Calculated properties

Ti2SnN (R-3m, rhombohedral) by mBEEF -> average DOS within approximately ±0.2 eV of the Fermi level 0.724 states/eV per atom, mean magnitude of the group velocity on the Fermi surface 3.803 10⁵ m/s